Calculated properties

Br5 O1 P1 S1 in P-1 was studied in r2SCAN+D4, where its magnetic moment equals 0.00 μB per atom.

As2 Cs1 Sb1 Zn4 in R-3m was studied in r²SCAN, where its magnetic moment equals 0.00 μB per atom.

Within r²SCAN, Ge1 Se1 Th1 in I4/mmm is found to have a magnetic moment of 0.00 μB per atom.

Within r²SCAN, Cd3 Ni4 O8 in R-3m is found to have a magnetic moment of 0.00 μB per atom.

NaTi2O4 in Fd-3m was studied in r²SCAN, where its magnetic moment equals 0.11 μB per atom.

Within r2SCAN+U+rVV10, F11 Mn4 in P1 is found to have a magnetic moment of 1.13 μB per atom.

CuCoSnS4 in Imma was studied in r²SCAN, where its magnetic moment equals 0.00 μB per atom.

Cl6 Cr1 W1 in P2/m was studied in r2SCAN+U+rVV10, where its magnetic moment equals 0.00 μB per atom.

Within GGA-PBE, LiMgPtP in P63mc is found to have a magnetic moment of 0.00 μB per atom.

K3 Na1 S2 in Ibam was studied in HSEsol, where its magnetic moment equals 0.00 μB per atom.

Within r²SCAN, F4 Na1 Tm1 in P4/nbm (remark: 4f moments left out) is found to have a magnetic moment of 0.00 μB per atom.

Nd1 Rb1 Se2 in R-3m was studied in r2SCAN+rVV10 (remark: 4f moments left out), where its magnetic moment equals 0.00 μB per atom.